Simulation summary

DFT-PBE predicts that Pb2Mo (space group P6422, no. 181) has a volume of 22.6 Å³ per atom.
DFT-PBEsol predicts that Y4As2Se3 (space group P-6m2, no. 187) has a formation energy of -1.44 eV per atom.
PBE+U predicts that Mn3Sc3Li4O12 (space group F222, no. 22) has a formation energy of -2.70 eV per atom.
PBE+D3(BJ) gives CuCl2 (space group P4/mmm, no. 123) a mean Fermi velocity of 4.176 10⁵ m/s and an energy relative to the P21/c structure of 202.7 meV/atom.
DFT-PBE predicts that Ta2NbVO10 (space group Pm) (+2% biaxial strain in the (100) plane, other dimensions held) has a computed smallest direct gap of 1.366 eV.
PET-OMat-S (machine-learned potential) gives Sn2Si2CGe3 (space group R3m, no. 160) (at a pressure of 2 GPa) a volume of 21.9 Å³ per atom.
DFT-PBEsol predicts that CuAu2 (space group P63/mmc, no. 194) has a volume of 15.3 Å³ per atom.
DFT (LDA) gives Ga2NP (space group P3m1) a volume of 15.3 Å³ per atom.
DFT (LDA) predicts that ReMoS4 (space group P-3m1, no. 164) has a formation energy of -0.94 eV per atom.
DFT (r2SCAN) gives TiCaO2Te (space group P3m1, no. 156) a density of states within about 0.2 eV of the Fermi level of 0.184 states/eV per atom.
AM05 gives InSe (space group Pnnm, no. 58) (remark: doubtful: it relaxed to a cell whose proportions differ from the given one's by over 8%) a volume of 26.5 Å³ per atom.
DFT (r2SCAN) gives SnNbS3Se (space group P3m1, no. 156) a density of states within about 0.2 eV of the Fermi level of 0.357 states/eV per atom.